Simulation summary

Task: estimate the r²SCAN+rVV10 result for antiparallel bilayer SnSe₂ with AbC AcB stacking (-2% in-plane biaxial strain, sites labeled bottom to top, uppercase for anions and lowercase for cations) (remark: not checked against measurements).
Answer: valence band maximum relative to the vacuum above (at 0.24 of the way from Γ to M) -6.081 eV, share of the valence band maximum on layer 1 from the bottom 58 %, share of the valence band maximum on layer 2 from the bottom 42 %, conduction band minimum relative to the vacuum above (at M) -5.217 eV, share of the conduction band minimum on layer 1 from the bottom 38 % and share of the conduction band minimum on layer 2 from the bottom 62 %

Q: What does r2SCAN give for an O atom (neighbours Zn at 1.87 Å (which has 4 O), Zn at 1.92 Å (4 O), Zn at 1.94 Å (4 O), Zn at 2.14 Å (5 O); 2.47 Å from the defect) at interstitial H (charge -1; as H on metal; nearest metals Zn at 1.7 Å, Zn at 1.7 Å, Zn at 2.6 Å, Zn at 2.8 Å and Zn at 3.3 Å) in amorphous InGaZnO₄ (a-InGaZnO₄) (remark: not checked against measurements; a learned potential made the glass; usually not the lowest form at this charge; includes a lasting rearrangement of the glass; without the cell's charged background, about 0.2 eV higher per unit of positive charge; with the core hole its sign may differ)?
A: The initial-state O 1s binding-energy shift (relative to its element's mean in the defect-free film) is -0.78 eV and the initial-state O 1s binding-energy shift (relative to the same atom without the defect) is -0.58 eV.

Task: estimate the ωB97M-V//ωB97X-D3(BJ) result for the gas-phase ion-pair formation e⁻ + ZnMe(GeH3) → Zn(GeH3)⁺ + CH3⁻ + e⁻ (remark: not checked against measurements).
Answer: thermochemical threshold energy at 0 K 9.77 eV

Q: What does RPBE on r²SCAN+rVV10 geometries give for one W atom on free-standing monolayer 1H-MoS2 with O in place of one S of the upper face (remark: the same calculation in r2SCAN+rVV10 missed its lab check; the atom pulls one of the sheet's from its place; a lower state that displaces an atom of the sheet isn't counted)?
A: The binding energy (at its deepest site, against the free atom, positive if bound) is 3.54 eV and the energy relative to an adatom on the pristine sheet (at its deepest site) is -2.24 eV.

Task: estimate the harmonic transition-state theory on r²SCAN+rVV10//rev-vdW-DF2 result for the reaction Mo((CH3)3CN)2* → Mo(CH3C(CH2)(CH3)N)((CH3)3CN)* + H* on Si-terminated hexagonal MoSi2(10-11) (remark: the same calculation in rev-vdW-DF2 missed its lab check on barriers).
Answer: log10 of the forward rate constant in s⁻¹ (200 °C) -0.3, log10 of the forward rate constant in s⁻¹ (300 °C) 2.0, log10 of the forward rate constant in s⁻¹ (400 °C) 3.7 and log10 of the backward rate constant in s⁻¹ (300 °C, per site at unit coverages) -0.1

Q: What does RPBE give for the CsCl-type RuAl(110) / about 10 Å of melt-quenched Ta2N / CsCl-type RuAl(110) junction (the lowest in energy of 3 small samples, listed from the bottom up, close-packed rows parallel) (remark: the same calculation in r2SCAN missed its lab check; a learned potential made the glass; the film has at least partly crystallized)?
A: The rigid work of separation (at the weakest rigid cut) is 3.56 J/m², the relaxed work of separation (at the weakest rigid cut) is 3.41 J/m², the rigid work of separation (between the lower RuAl and the Ta2N) is 4.70 J/m² and the rigid work of separation (between the Ta2N and the upper RuAl) is 4.25 J/m².

Q: What does r²SCAN+rVV10 give for hafnium-doped rocksalt Al₀.₆₇Sc₀.₃₃N, dopant site fraction 18.8%, compensating cation-vacancy site fraction 6.25% (zero pressure, one Al₂₀Sc₁₆Hf₉N₄₈ SQS) (remark: not checked against measurements)?
A: The lattice constant a is 4.335 Å.

Q: What does HSE06-D3(BJ)//r²SCAN+rVV10 give for the reaction Al* + 3 F* + SiI4(g) → Al vacancy + AlF2I(g) + SiFI3(g) at a top Al atom (originally bonded to 4 F and 2 O) on amorphous AlOF (in a rebuilt form of the surface, 1.39 nm² cell) (remark: r2SCAN+rVV10 missed its lab check on which materials etch; one site of one small amorphous model)?
A: The overall reaction energy per atom removed is 5.12 eV.

Task: estimate the PBE0-D3(BJ) result for gaseous In(SiMe3)Cl2.
Answer: dipole moment 6.04 D, HOMO energy -7.59 eV, calculated HOMO-LUMO gap 5.75 eV, zero-point energy 298.0 kJ/mol, standard entropy at 298 K 492 J/(mol K) and harmonic wavenumber of the strongest infrared band 862 cm-1

Task: estimate the r2SCAN result for a Ga antisite on the N site (Ga(N)) in wurtzite gallium nitride (total spin moment of 1 μB in the -1 charge state and 0 μB in the -2 charge state) (remark: the carrier changes its orbital on the way; one charge would lose its carrier to a band; such barriers missed their lab check, and real ones can be far lower).
Answer: classical capture barrier from the configuration-coordinate curves (electron capture at charge -1) 0.28 eV, Marcus capture barrier (electron capture at charge -1) 0.28 eV and Marcus capture barrier (hole capture at charge -2) 2.36 eV

Task: estimate the ωB97M-V/SMD//B3LYP-D4 result for Si-Si cleavage by OH⁻(aq) in SiGe modeled as the SiH(GeH₃)₂-SiH₃ cluster (1 M etchant, 3 more waters treated explicitly, associative channel) (remark: this method missed its lab check; in ωB97M-V/SMD it lies below a neighboring minimum, so is no barrier from that side).
Answer: Gibbs energy of the third transition state relative to the separated reactants (H transfer, 25 °C) 41.3 kJ/mol

Task: estimate the rev-vdW-DF2 result for CH3 adsorbed on Mo/N-terminated β-Mo2N(001).
Answer: zero-point energy change on adsorption 0.11 eV, net Bader charge on the adsorbate -0.46 e, work function change on adsorption (one adsorbate per 1.08 nm²) -0.10 eV and highest harmonic wavenumber of the adsorbate 2989 cm-1

Task: estimate the r²SCAN molecular dynamics result for one impact of a neutral 5 eV F atom on bare monoclinic HfO2(-111) (incident along the normal, aimed at a point 0.1 Å from the highest Hf atom, on a line that passes 1.69 Å from O at the top and 0.10 Å from Hf 0.9 Å below the top, slab at 0 K, depths below the host's highest atom, negative above it) (remark: the total energy wasn't well conserved; one trajectory, not a mean).
Answer: kinetic energy of the projectile (at 49.2 fs) 3.62 eV, kinetic energy of the projectile (at 60.7 fs) 2.32 eV and kinetic energy of the projectile (at 74.4 fs) 1.89 eV

Task: estimate the rev-vdW-DF2//r²SCAN+rVV10 result for Cl2 adsorbed on Si(100)-(2×1), with one Cl on each dimer atom (coverage 0.85 per nm², reacted: split into 2 × Cl (on Si), 1 Cl-Cl bond opened) (remark: not checked against measurements; other products may be lower).
Answer: reactive adsorption energy from the gas (negative if exothermic) -1.45 eV

Task: estimate the r²SCAN on HSE06 geometries result for the C–Cu complex (C(Si)–Cuᵢ) in alpha-quartz silica (charge +2, spin 1/2, about C1 symmetry, nucleus: O with 2 Si at 1.67 to 1.68 Å and 1 Cu at 1.94 Å, 1.94 Å from the atom with the most spin) (remark: in a test radical the isotropic part was over 25% off the all-electron value).
Answer: isotropic ¹⁷O hyperfine coupling a -16.1 MHz and axial ¹⁷O hyperfine coupling b (A∥ = a + 2b) -5.34 MHz

Q: What does HSE06-D3(BJ)//r²SCAN+rVV10 give for the reaction O-H* + HfCl4 → O-HfCl3* + HCl at a full inhibitor layer of acetic acid (bound by AcOH + OH* → C2H3O2* + H2O; 4.1 per nm²), less one molecule per cell, on a-TiO₂ with an OH site density of 4.1 sites/nm² (lateral cell area: 1.46 nm²) (remark: not checked against measurements; one patch of a glass that a learned potential made)?
A: The transition-state energy (relative to the separated reactants) is -0.78 eV, the activation barrier (from the adsorbed state) is 0.57 eV, the shift of the transition-state energy by the inhibitor (inhibited less uninhibited surface, each at its best site) is 0.89 eV, the reaction energy (from the separated reactants to the adsorbed products) is -0.94 eV and the reaction energy (from the separated reactants to the separated products) is -0.60 eV.